| compound | space group | method | principal refractive index at 589 nm (31° from a) | refractive index n_b at 589 nm | refractive index at 10° from [001] at a wavelength of 589 nm |
|---|---|---|---|---|---|
| Pb3Li2Br8 | C2/m | r2SCAN+rVV10 shifted to the HSE06 gap | 2.11 | 2.15 | 2.15 |